Simulation summary

Task: estimate the GGA-PBEsol result for the band of the C-C stretch of CH3 bonded to C (mixed with the skeletal bend at C bonded to three C and Hf; 2 modes per cell) at the reacting site after the step O-H* + Hf(MeCp)2Me(OMe) → O-Hf(MeCp)2Me* + MeOH on (101) surface of α-cristobalite SiO2 with 4.9 Q³ silanols/nm² (cell area 1.6 nm²) (remark: the product may have lower forms).
Answer: ⟨d⟩ of the stretching bonds 1.493 Å